Q: What does r2SCAN+rVV10, with faces that a learned potential relaxed and DFT didn't give for MgAuZn [No. 62]?
A: The nanoparticle formation energy ΔE_f at a size of 5 nm, using slab models relaxed only with a machine-learned interatomic potential is -0.242 eV/atom.

Task: estimate the r2SCAN, with faces that a learned potential relaxed and DFT didn't result for Sr₃CaIr₂O₉ [No. 14] (face: (1 0 0)).
Answer: nanoparticle formation energy ΔE_f at a size of 5 nm, using slab models relaxed only with a machine-learned interatomic potential -2.049 eV/atom

Task: estimate the r2SCAN, with faces that a learned potential relaxed and DFT didn't result for Hf₅Ga₄ [No. 62].
Answer: nanoparticle formation energy ΔE_f at a size of 5 nm, using slab models relaxed only with a machine-learned interatomic potential -0.226 eV/atom

Task: estimate the r2SCAN, with faces that a learned potential relaxed and DFT didn't result for La2Mn3FeSi4 [P-4m2].
Answer: nanoparticle formation energy ΔE_f at a size of 5 nm, using slab models relaxed only with a machine-learned interatomic potential -0.355 eV/atom

Task: estimate the r2SCAN+rVV10, with faces that a learned potential relaxed and DFT didn't result for RbCdCl₃ [No. 62].
Answer: nanoparticle formation energy ΔE_f at a size of 5 nm, using slab models relaxed only with a machine-learned interatomic potential -1.766 eV/atom

Q: What does r2SCAN, with faces that a learned potential relaxed and DFT didn't give for Nb9VO25 [I-4]?
A: The nanoparticle formation energy ΔE_f at a size of 5 nm, using slab models relaxed only with a machine-learned interatomic potential is -2.737 eV/atom.

Task: estimate the r2SCAN, with faces that a learned potential relaxed and DFT didn't result for CeB2C [R-3m].
Answer: nanoparticle formation energy ΔE_f at a size of 5 nm, using slab models relaxed only with a machine-learned interatomic potential -0.424 eV/atom

Q: What does r2SCAN+rVV10, with faces that a learned potential relaxed and DFT didn't give for Nb₅Pd₂ [No. 69]?
A: The nanoparticle formation energy ΔE_f at a size of 5 nm, using slab models relaxed only with a machine-learned interatomic potential is 0.133 eV/atom.

Task: estimate the r2SCAN+rVV10, with faces that a learned potential relaxed and DFT didn't result for Nd4RuAl [F-43m] (face: (1 0 0)).
Answer: nanoparticle formation energy ΔE_f at a size of 5 nm, using slab models relaxed only with a machine-learned interatomic potential -0.035 eV/atom

Q: What does r2SCAN+rVV10, with faces that a learned potential relaxed and DFT didn't give for Bi₄HgSe₇ [No. 12]?
A: The nanoparticle formation energy ΔE_f at a size of 5 nm, using slab models relaxed only with a machine-learned interatomic potential is -0.308 eV/atom.

Q: What does r2SCAN+rVV10, with faces that a learned potential relaxed and DFT didn't give for LaGaSn [No. 63]?
A: The nanoparticle formation energy ΔE_f at a size of 5 nm, using slab models relaxed only with a machine-learned interatomic potential is -0.392 eV/atom.

Q: What does r2SCAN+rVV10, with faces that a learned potential relaxed and DFT didn't give for Li₂Mg₃Si₂ [No. 160]?
A: The nanoparticle formation energy ΔE_f at a size of 5 nm, using slab models relaxed only with a machine-learned interatomic potential is -0.121 eV/atom.

Q: What does r2SCAN, with faces that a learned potential relaxed and DFT didn't give for Al₂IrO₆ [No. 136]?
A: The nanoparticle formation energy ΔE_f at a size of 5 nm, using slab models relaxed only with a machine-learned interatomic potential is -2.018 eV/atom.

Q: What does r2SCAN, with faces that a learned potential relaxed and DFT didn't give for spinel AgInCr₄S₈?
A: The nanoparticle formation energy ΔE_f at a size of 5 nm, using slab models relaxed only with a machine-learned interatomic potential is -0.822 eV/atom.

Task: estimate the r2SCAN, with faces that a learned potential relaxed and DFT didn't result for HoNi₂Si₃ [No. 139] (face: (1 1 4)).
Answer: nanoparticle formation energy ΔE_f at a size of 5 nm, using slab models relaxed only with a machine-learned interatomic potential -0.500 eV/atom

Task: estimate the r2SCAN+rVV10, with faces that a learned potential relaxed and DFT didn't result for MgCrO₄ [No. 63].
Answer: nanoparticle formation energy ΔE_f at a size of 5 nm, using slab models relaxed only with a machine-learned interatomic potential -2.247 eV/atom

Q: What does r2SCAN+rVV10, with faces that a learned potential relaxed and DFT didn't give for SrSb₂ [No. 12] (face: (1 1 0))?
A: The nanoparticle formation energy ΔE_f at a size of 5 nm, using slab models relaxed only with a machine-learned interatomic potential is -0.595 eV/atom.

Q: What does r2SCAN, with faces that a learned potential relaxed and DFT didn't give for InGa2AlO6 [Pna21]?
A: The nanoparticle formation energy ΔE_f at a size of 5 nm, using slab models relaxed only with a machine-learned interatomic potential is -2.166 eV/atom.

Q: What does r2SCAN+rVV10, with faces that a learned potential relaxed and DFT didn't give for Ba₂LaBiO₆ [No. 12]?
A: The nanoparticle formation energy ΔE_f at a size of 5 nm, using slab models relaxed only with a machine-learned interatomic potential is -2.527 eV/atom.

Q: What does r2SCAN, with faces that a learned potential relaxed and DFT didn't give for cubic ScB₁₂ (face: (1 0 0))?
A: The nanoparticle formation energy ΔE_f at a size of 5 nm, using slab models relaxed only with a machine-learned interatomic potential is -0.042 eV/atom.

Q: What does r2SCAN, with faces that a learned potential relaxed and DFT didn't give for EuCu₂O₄ [No. 88]?
A: The nanoparticle formation energy ΔE_f at a size of 5 nm, using slab models relaxed only with a machine-learned interatomic potential is -1.515 eV/atom.

Q: What does r2SCAN, with faces that a learned potential relaxed and DFT didn't give for HfTa₂C₃ [No. 164]?
A: The nanoparticle formation energy ΔE_f at a size of 5 nm, using slab models relaxed only with a machine-learned interatomic potential is -0.626 eV/atom.

Task: estimate the r2SCAN, with faces that a learned potential relaxed and DFT didn't result for MgCoNi [Amm2].
Answer: nanoparticle formation energy ΔE_f at a size of 5 nm, using slab models relaxed only with a machine-learned interatomic potential 0.115 eV/atom

Q: What does r2SCAN+U+rVV10, with faces that a learned potential relaxed and DFT didn't give for alpha-CuV₂O₆ [No. 2]?
A: The nanoparticle formation energy ΔE_f at a size of 5 nm, using slab models relaxed only with a machine-learned interatomic potential is -1.915 eV/atom.